First-principles data

Formula; Theory; Remark; Result
interface between crystalline W3Hf and a-Al2O3, with 2 interfacial O atoms per nm²; r²SCAN; "a learned potential made the glass; this method failed its lab check"; effective workfunction Φ_eff 3.910 eV
interface between crystalline MgNb and a-HfSiO4, with 7 interfacial O atoms per nm²; r²SCAN; "a learned potential made the glass; this method failed its lab check"; effective workfunction Φ_eff 3.597 eV
interface between largely disordered Hf3Ba and a-ZrO2, with 2 interfacial O atoms per nm²; r²SCAN; "a learned potential made the glass; this method failed its lab check"; effective workfunction Φ_eff 3.667 eV
interface between Sc3Pd and a-ZrO2; r²SCAN; "a learned potential made the glass; this method failed a lab check: effective work function on HfO₂"; effective workfunction Φ_eff 3.582 eV
crystalline Ta3Hf on amorphous HfO2 with 4.5 O/nm² between them; r²SCAN; "a learned potential made the glass; this method failed its lab check"; effective workfunction Φ_eff 3.677 eV
BaCo on amorphous SiO2; r²SCAN; a learned potential made the glass; "effective workfunction Φ_eff 2.719 eV; Φm of the separated electrode 2.283 eV; work of separation with slabs frozen at the interface geometry 2.380 J m-2"
interface between crystalline TiZrN2 and a-HfO2, with 7 interfacial O atoms per nm²; r²SCAN; "a learned potential made the glass; this method failed its lab check"; effective workfunction Φ_eff 4.659 eV
interface between NiSi3 and a-Al2O3; r²SCAN; "a learned potential made the glass; this method failed a lab check: effective work function on HfO₂"; effective workfunction Φ_eff 4.024 eV
interface between TcZr and a-HfO2; r²SCAN; "a learned potential made the glass; this method failed a lab check: effective work function on HfO₂"; effective workfunction Φ_eff 3.606 eV
interface between crystalline TaAlC2 and a-ZrO2; r²SCAN; "a learned potential made the glass; this method failed its lab check"; effective workfunction Φ_eff 4.400 eV
interface between Tc3Si and a-Al2O3; r²SCAN; "a learned potential made the glass; this method failed a lab check: effective work function on HfO₂"; effective workfunction Φ_eff 4.278 eV
Mn3Ir on amorphous SiO2; r²SCAN; a learned potential made the glass; "effective workfunction Φ_eff 4.602 eV; Φm of the separated electrode 4.640 eV; work of separation with slabs frozen at the interface geometry 1.064 J m-2"
largely disordered Ni3Hf on amorphous HfO2 with 4.5 O/nm² between them; r²SCAN; "a learned potential made the glass; this method failed its lab check"; effective workfunction Φ_eff 4.032 eV
interface between Zr and a-SiO2; r²SCAN; a learned potential made the glass; "effective workfunction Φ_eff 3.690 eV; Φm of the separated electrode 3.428 eV; work of separation with slabs frozen at the interface geometry 2.967 J m-2"
interface between largely disordered Au3Ca and a-Al2O3, with 2 interfacial O atoms per nm²; r²SCAN; "a learned potential made the glass; this method failed its lab check"; effective workfunction Φ_eff 4.586 eV
interface between NbSi and a-HfSiO4; r²SCAN; "a learned potential made the glass; this method failed a lab check: effective work function on HfO₂"; effective workfunction Φ_eff 4.242 eV
interface between BaRu and a-Al2O3; r²SCAN; "a learned potential made the glass; this method failed a lab check: effective work function on HfO₂"; effective workfunction Φ_eff 3.315 eV
crystalline Pd on amorphous HfO2 with 7 O/nm² between them; r²SCAN; "a learned potential made the glass; this method failed its lab check"; effective workfunction Φ_eff 6.394 eV
interface between RhRu and a-SiO2; r²SCAN; a learned potential made the glass; "effective workfunction Φ_eff 4.322 eV; Φm of the separated electrode 4.639 eV; work of separation with slabs frozen at the interface geometry 0.575 J m-2"
interface between crystalline Ir3Pd and a-ZrO2, with 4.5 interfacial O atoms per nm²; r²SCAN; "a learned potential made the glass; this method failed its lab check"; effective workfunction Φ_eff 5.727 eV
crystalline Hf3AlC4 on amorphous ZrO2 with 4.5 O/nm² between them; r²SCAN; "a learned potential made the glass; this method failed its lab check"; effective workfunction Φ_eff 3.487 eV
Ru3Hf on amorphous Al2O3; r²SCAN; "a learned potential made the glass; this method failed a lab check: effective work function on HfO₂"; effective workfunction Φ_eff 4.368 eV
interface between crystalline AgMg and a-Al2O3; r²SCAN; "a learned potential made the glass; this method failed its lab check"; effective workfunction Φ_eff 3.269 eV
interface between crystalline HfC and a-HfO2, with 2 interfacial O atoms per nm²; r²SCAN; "a learned potential made the glass; this method failed its lab check"; effective workfunction Φ_eff 5.389 eV
interface between IrNi and a-HfO2; r²SCAN; "a learned potential made the glass; this method failed a lab check: effective work function on HfO₂"; effective workfunction Φ_eff 4.575 eV
interface between largely disordered HfIr and a-Al2O3, with 2 interfacial O atoms per nm²; r²SCAN; "a learned potential made the glass; this method failed its lab check"; effective workfunction Φ_eff 4.172 eV
Nb3Hf on amorphous ZrO2; r²SCAN; "a learned potential made the glass; this method failed a lab check: effective work function on HfO₂"; effective workfunction Φ_eff 3.883 eV
interface between largely disordered Y3Ni and a-ZrO2, with 2 interfacial O atoms per nm²; r²SCAN; "a learned potential made the glass; this method failed its lab check"; effective workfunction Φ_eff 3.559 eV
interface between crystalline TiVN2 and a-Al2O3, with 4.5 interfacial O atoms per nm²; r²SCAN; "a learned potential made the glass; this method failed its lab check"; effective workfunction Φ_eff 5.502 eV
interface between crystalline Ta3NbC4 and a-ZrO2, with 4.5 interfacial O atoms per nm²; r²SCAN; "a learned potential made the glass; this method failed its lab check"; effective workfunction Φ_eff 3.707 eV
Ir3W on amorphous SiO2; r²SCAN; a learned potential made the glass; "effective workfunction Φ_eff 4.720 eV; Φm of the separated electrode 4.957 eV; work of separation with slabs frozen at the interface geometry 0.741 J m-2"
interface between Sn3Cr and a-Al2O3; r²SCAN; "a learned potential made the glass; this method failed a lab check: effective work function on HfO₂"; effective workfunction Φ_eff 4.234 eV